At the HSE06 level, rhombohedral Th3PN3 (R3m, rhombohedral) shows a theoretical minimum direct band gap of 2.07 eV. According to PBEsol, the (110) surface of Li6Au (Cmcm) has a surface formation energy of 0.5 J m⁻².